PET-MAD, harmonic (on a structure that the potential relaxed and DFT didn't) gives Ca<sub>2</sub>WH<sub>7</sub> (space group Fmm2) (element: H) a lowest optical phonon at Γ (negative if imaginary) by a learned potential of -139 cm⁻¹, a highest phonon at Γ without the LO shift by a learned potential of 1915 cm⁻¹, a lowest phonon among the waves that double the cell (negative if imaginary) by a learned potential of -234 cm⁻¹, a most imaginary phonon (negative, or 0 if there is none) by a learned potential of -234 cm⁻¹ and a top of the phonon spectrum by a learned potential of 1915 cm⁻¹.

a learned potential, harmonic, on a structure that the potential relaxed and DFT didn't predicts that LaLuIClO<sub>6</sub> (space group P2<sub>1</sub>/m) (element: I) has a lowest optical phonon at Γ (negative if imaginary) by a learned potential of 10 cm⁻¹, a highest phonon at Γ without the LO shift by a learned potential of 803 cm⁻¹, a lowest phonon among the waves that double the cell (negative if imaginary) by a learned potential of 8 cm⁻¹, a most imaginary phonon (negative, or 0 if there is none) by a learned potential of 0 cm⁻¹, a top of the phonon spectrum by a learned potential of 819 cm⁻¹ and a mean phonon frequency by a learned potential of 350 cm⁻¹.

a learned potential, harmonic, on a structure that the potential relaxed and DFT didn't gives CsBi<sub>5</sub>S<sub>8</sub> (space group C2/m) a lowest optical phonon at Γ (negative if imaginary) by a learned potential of 25 cm⁻¹, a highest phonon at Γ without the LO shift by a learned potential of 294 cm⁻¹, a lowest phonon among the waves that double the cell (negative if imaginary) by a learned potential of 7 cm⁻¹, a most imaginary phonon (negative, or 0 if there is none) by a learned potential of 0 cm⁻¹, a top of the phonon spectrum by a learned potential of 294 cm⁻¹ and a mean phonon frequency by a learned potential of 132 cm⁻¹.

PET-OMAD, harmonic (on a structure that the potential relaxed and DFT didn't) gives AgBiTe2 (space group R-3m) (element: Ag) a lowest optical phonon at Γ (negative if imaginary) by a learned potential of 65 cm⁻¹, a highest phonon at Γ without the LO shift by a learned potential of 117 cm⁻¹, a lowest phonon among the waves that double the cell (negative if imaginary) by a learned potential of 22 cm⁻¹, a most imaginary phonon (negative, or 0 if there is none) by a learned potential of 0 cm⁻¹, a top of the phonon spectrum by a learned potential of 130 cm⁻¹ and a mean phonon frequency by a learned potential of 75 cm⁻¹.